Ca<sub>2</sub>SrBaAs<sub>2</sub>O [No. 107] was studied in GGA-PBEsol, where its G<sub>VRH</sub> equals 35.88 GPa, its modulus of elasticity (Hill average) equals 87.72 GPa, its elastic constant C<sub>11</sub> equals 112.7 GPa, its elastic constant C<sub>12</sub> equals 31.46 GPa and its elastic constant C<sub>13</sub> equals 25.37 GPa.
MgCdSe2 [P-6m2] was studied in HSE03, where its computed bandgap equals 0.99 eV.
Within r²SCAN, Fr2PdF5 [P4/mmm] (+1% biaxial strain in the (001) plane, other dimensions held) is found to have an avg. NN distance r<sub>NN</sub> of 2.302 Å, a shortest Pd nearest-neighbour distance of 1.968 Å and a longest Pd–X distance (X = first-shell neighbor) of 2.163 Å.
Zn<sub>3</sub>Mn<sub>2</sub>Zr [No. 123] (biaxially strained by -2% in the (001) plane) was studied in N12, where its magnetic moment per atom equals 0.00 μB per atom.
Within RS-DDH, C<sub>2</sub>H<sub>6</sub>Hg<sub>2</sub>O<sub>6</sub>Te<sub>2</sub> [No. 15] (6 GPa) is found to have a computed E<sub>g</sub> (direct) of 3.301 eV.
AlCoRuZr [No. 216] (lattice parameters set to ZrRuCoGa values) was studied in r²SCAN, where its computed bandgap equals 0.00 eV.
Within rVV10, C<sub>4</sub>H<sub>12</sub>Cl<sub>6</sub>O<sub>4</sub>Ta<sub>2</sub> [No. 2] is found to have a V/N of 13.3 A^3/atom.
K2Ba2SbBi [P4mm] was studied in PET-OMAD-S (machine-learned potential), where its ΔH<sub>f</sub> equals -0.66 eV atom⁻¹.
Within GGA-PBEsol, AlCo<sub>3</sub>Pt [No. 44] is found to have a magnetic moment per atom of 0.89 μB per atom.
C<sub>5</sub>H<sub>3</sub>Cl<sub>2</sub>HgI<sub>2</sub>As [No. 15] was studied in MACE-MPA-0+D3(BJ) (machine-learned potential), where its bulk elastic modulus equals 11 GPa.
C<sub>2</sub>H<sub>8</sub>Cl<sub>2</sub>N<sub>4</sub>S<sub>2</sub>Zn [No. 2] was studied in DD-RSH-CAM, where its computed E<sub>g</sub> (direct) equals 7.149 eV.
InLi<sub>8</sub> [No. 139] was studied in AM05, where its lowest zone-center optical phonon frequency (negative if imaginary) equals 130.0 cm^-1.
SnZn<sub>2</sub>Pt<sub>3</sub> [No. 164] was studied in GGA-PBEsol, where its computed bandgap equals 0.00 eV.
AlSnFe [No. 107] was studied in GGA-PBEsol, where its magnetic moment per atom equals 0.33 μB per atom.
Zn<sub>2</sub>PtSi [No. 194] was studied in LDA (remark: doubtful: the k-mesh, or the interpolation on it, may be too coarse), where its electronic DOS in a window of about ±0.2 eV centered on the Fermi energy equals 0.227 states/eV per atom.
Within GGA-PBEsol, Fe<sub>4</sub>WV [No. 216] is found to have a bulk elastic modulus of 265 GPa.
GaSc<sub>4</sub>YN<sub>6</sub> [No. 156] was studied in GGA-PBEsol, where its lowest zone-center optical phonon frequency (negative if imaginary) equals 84.45 cm^-1.
Mg4SSeTe2 [P-4m2] was studied in SevenNet-l3i5 (machine-learned potential), where its lowest zone-center optical phonon frequency (negative if imaginary) equals 48.38 cm^-1.
Zr<sub>2</sub>Y<sub>2</sub>S<sub>7</sub> [No. 227] was studied in GGA-PBEsol, where its lowest zone-center optical phonon frequency (negative if imaginary) equals -78.69 cm^-1.
SnNiCu<sub>2</sub> [No. 123] was studied in HSE06 (remark: without LO-TO splitting), where its maximum zone-center phonon frequency (no LO-TO splitting) equals 214 cm^-1.
Within LDA, Al<sub>2</sub>RhIr<sub>2</sub>MnZr<sub>2</sub> [No. 115] (remark: doubtful: it includes the strain energy of another functional's geometry) is found to have a ΔH<sub>f</sub> of -0.78 eV atom⁻¹.
Within SevenNet-l3i5 (machine-learned potential), Ta6MoW4Rh [Imm2] is found to have a V/N of 16.9 A^3/atom.
Within r2SCAN+D3(BJ), Sn<sub>2</sub>HfSe<sub>6</sub> [No. 148] (biaxially strained by +1% in the (0001) plane) is found to have a total energy per atom referenced to zero strain of 1.980 meV/atom and a mean in-plane stress (negative in compression) of 1.215 GPa.
Within LDA, WCoAs<sub>2</sub> [No. 194] is found to have a V/N of 14.4 A^3/atom.
Within GGA-PBEsol, NiMg<sub>2</sub>SrF<sub>8</sub> [No. 10] is found to have a magnetic moment per atom of 0.17 μB per atom.
hexagonal Tb<sub>2</sub>O<sub>3</sub> (biaxially strained by -1% in the (0001) plane) was studied in HSE06 (remark: doubtful), where its computed bandgap equals 4.46 eV. In the lab, unstrained Tb2O3 (Ia-3) shows a band gap of 3.8 eV.
Ni<sub>4</sub>PdPt<sub>3</sub> [No. 25] was studied in EAM (force field), where its bulk elastic modulus equals 207 GPa.
Within HSE06, RhLiNa<sub>2</sub>H<sub>6</sub> [No. 164] is found to have a V/N of 11.6 A^3/atom.
C<sub>6</sub>H<sub>6</sub>B<sub>2</sub>F<sub>2</sub>O<sub>4</sub> [No. 2] was studied in r2SCAN+D4, where its ΔH<sub>f</sub> equals -0.97 eV atom⁻¹.
RhCrCoSe<sub>4</sub> [No. 8] (parallel spins) was studied in LDA (VWN), where its largest local spin magnetic moment μ<sub>spin</sub> equals 2.180 μB.
Within OFR2, Al<sub>3</sub>Fe<sub>2</sub>Mn [No. 65] is found to have an electronic DOS in a window of about ±0.2 eV centered on the Fermi energy of 0.624 states/eV per atom, a spin polarization around the Fermi energy of -53.08 % and a largest local spin magnetic moment μ<sub>spin</sub> of 2.563 μB.
Within GGA-PBEsol, Bi<sub>2</sub>InAu<sub>2</sub> [No. 11] (biaxially strained by +0.8% in the (100) plane) is found to have a V/N of 25.8 A^3/atom.